DFT-r2SCAN predicts that an O atom (bonded to 1 In and 2 Ga; 2.80 Å from the defect) at interstitial H (charge +1; as a hydroxyl; nearest metals In at 2.6 Å, In at 2.6 Å, In at 2.7 Å, Ga at 2.8 Å and Ga at 2.8 Å) in low-density a-InGaZnO$_4$ (ρ = 5.53 g/cm³) (remark: not checked against measurements; a learned potential made the glass; includes a lasting rearrangement of the glass; without the cell's charged background, about 0.2 eV higher per unit of positive charge; with the core hole its sign may differ) has an initial-state O 1s binding-energy shift (relative to its element's mean in the defect-free film) of 0.77 eV and an initial-state O 1s binding-energy shift (relative to the same atom without the defect) of 0.07 eV.
DFT-r2SCAN predicts that an O atom (bonded to 1 In and 2 Zn; to 1 In and 3 Zn without the defect; 3.29 Å from the defect) at interstitial H (charge -1; as a hydroxyl; nearest metals Ga at 2.4 Å, Zn at 2.6 Å, Zn at 2.8 Å, In at 2.9 Å and Ga at 3.0 Å) in a-InGaZnO (In:Ga:Zn = 4:2:3) (remark: not checked against measurements; a learned potential made the glass; metals trap two of the electrons, and in HSE06 such forms are almost never as stable as charge +1; without the cell's charged background, about 0.2 eV higher per unit of positive charge; with the core hole its sign may differ) has an initial-state O 1s binding-energy shift (relative to its element's mean in the defect-free film) of -0.47 eV and an initial-state O 1s binding-energy shift (relative to the same atom without the defect) of -0.77 eV.
DFT-r2SCAN gives an O atom (bonded to 4 In; 3.06 Å from the defect) at interstitial H (charge -1; as a hydroxyl; nearest metals In at 2.7 Å, In at 2.8 Å, In at 2.8 Å, In at 2.8 Å and In at 2.9 Å) in amorphous In-Zn-O with In:Zn = 5:1 (remark: not checked against measurements; a learned potential made the glass; metals trap two of the electrons, and in HSE06 such forms are almost never as stable as charge +1; includes a lasting rearrangement of the glass; without the cell's charged background, about 0.2 eV higher per unit of positive charge; with the core hole its sign may differ) an initial-state O 1s binding-energy shift (relative to its element's mean in the defect-free film) of 0.39 eV and an initial-state O 1s binding-energy shift (relative to the same atom without the defect) of 0.14 eV.
DFT-r2SCAN gives an O atom (bonded to 1 In and 2 Zn; to 1 In and 3 Zn without the defect; 2.73 Å from the defect) at an O vacancy (charge +2; the missing O was bonded to 1 In, 1 Ga and 2 Zn; nearest metals In at 2.2 Å, Zn at 2.6 Å, Zn at 2.8 Å, Ga at 2.9 Å and Zn at 3.0 Å) in a-InGaZnO (In:Ga:Zn = 5:1:6) (remark: not checked against measurements; a learned potential made the glass; the structure isn't a minimum in HSE06; without the cell's charged background, about 0.2 eV higher per unit of positive charge; with the core hole its sign may differ) an initial-state O 1s binding-energy shift (relative to its element's mean in the defect-free film) of -0.26 eV and an initial-state O 1s binding-energy shift (relative to the same atom without the defect) of -0.23 eV.
DFT-r2SCAN gives an O atom (bonded to 1 In and 3 Ga; 3.56 Å from the defect) at interstitial H (charge -1; as a hydroxyl; nearest metals Ga at 2.4 Å, Ga at 2.7 Å, In at 2.7 Å, Ga at 2.9 Å and Ga at 3.6 Å) in amorphous In-Ga oxide (In:Ga = 1:5) (remark: not checked against measurements; a learned potential made the glass; metals trap two of the electrons, and in HSE06 such forms are almost never as stable as charge +1; includes a lasting rearrangement of the glass; without the cell's charged background, about 0.2 eV higher per unit of positive charge; with the core hole its sign may differ) an initial-state O 1s binding-energy shift (relative to its element's mean in the defect-free film) of -0.45 eV and an initial-state O 1s binding-energy shift (relative to the same atom without the defect) of -0.10 eV.
DFT-r2SCAN predicts that an O atom (bonded to 3 In and 1 Ga; 2.79 Å from the defect) at an O vacancy holding one H (charge +1; as H on metal; the missing O was bonded to 4 In; nearest metals In at 2.1 Å, In at 2.2 Å, In at 2.3 Å, In at 3.0 Å and Ga at 3.3 Å) in amorphous In-Ga-O with In:Ga = 3:1 (remark: not checked against measurements; a learned potential made the glass; without the cell's charged background, about 0.2 eV higher per unit of positive charge; with the core hole its sign may differ) has an initial-state O 1s binding-energy shift (relative to its element's mean in the defect-free film) of 0.29 eV and an initial-state O 1s binding-energy shift (relative to the same atom without the defect) of 0.07 eV.
DFT-r2SCAN predicts that an O atom (bonded to 3 In; 3.59 Å from the defect) at an O vacancy holding two H (charge +2; as one H on metal and a hydroxyl; the missing O was bonded to 4 In; nearest metals In at 2.0 Å, In at 2.1 Å, In at 2.7 Å, In at 2.8 Å and In at 3.8 Å) in amorphous In$_2$O$_3$ (a-In$_2$O$_3$) (remark: not checked against measurements; a learned potential made the glass; without the cell's charged background, about 0.2 eV higher per unit of positive charge; with the core hole its sign may differ) has an initial-state O 1s binding-energy shift (relative to its element's mean in the defect-free film) of -0.42 eV and an initial-state O 1s binding-energy shift (relative to the same atom without the defect) of 0.03 eV.
DFT-r2SCAN predicts that an O atom (bonded to 1 In and 2 Ga; 3.13 Å from the defect) at an O vacancy holding two H (charge +2; as one H on metal and a hydroxyl; the missing O was bonded to 3 Ga; nearest metals Ga at 1.8 Å, Ga at 2.4 Å, Ga at 2.8 Å, Ga at 2.9 Å and Ga at 3.1 Å) in amorphous In-Ga-Zn oxide (In:Ga:Zn = 1:4:1) (remark: not checked against measurements; a learned potential made the glass; without the cell's charged background, about 0.2 eV higher per unit of positive charge; with the core hole its sign may differ) has an initial-state O 1s binding-energy shift (relative to its element's mean in the defect-free film) of 0.13 eV and an initial-state O 1s binding-energy shift (relative to the same atom without the defect) of -0.17 eV.